Simulation summary

[BEEF-vdW on rev-vdW-DF2 geometries] bare Mo(110) substrate, ordered monolayer of the carboxylic acid C11H5F17O2 (R-COOH → RCOO* + ½ H2, R = 1H,1H,2H,2H-perfluorodecyl) (remark: not checked against measurements; a small difference, which magnifies errors; at one density or more, a carboxylate has bent over, and binds through its carbon too): ΔE per added molecule (2.86 → 3.58 molecules/nm², ΔE < 0 favorable) = -3.2 eV
[DD-RSH-CAM] rhombohedral lanthanum aluminate, Ru_La defect: dNN(Ru–O) at q = -1 = 1.98 angstrom, displacement of Ru from the lattice site in charge state -1 = 0.99 angstrom, dNN(Ru–O) at q = -2 = 2.57 angstrom, displacement of Ru from the lattice site in charge state -2 = 0.02 angstrom, dNN(Ru–O) at q = -3 = 2.11 angstrom, displacement of Ru from the lattice site in charge state -3 = 1.65 angstrom